{"formula": "bulk ZnSe (F-43m) in which 3.12% of the zinc sites are occupied by copper (impurity density 6.9×10²⁰ cm⁻³)", "case": "periodic dopants in the neutral charge state, lattice vectors of the r2SCAN-relaxed undoped host, spin-orbit effects omitted", "xc": "r²SCAN", "remark": "not checked against measurements; its carriers are neither clearly free nor bound; the valence band edge is ill-defined", "theoretical mean energy of the minority-spin Cu d level in the gap (above the valence band edge) [eV]": 0.060, "theoretical bottom of the minority-spin Cu d level in the gap (above the valence band edge) [eV]": -0.31, "theoretical top of the minority-spin Cu d level in the gap (above the valence band edge) [eV]": 0.230, "filling of the minority-spin Cu d level in the gap [%]": 73, "share on Cu of the minority-spin Cu d level in the gap [%]": 43}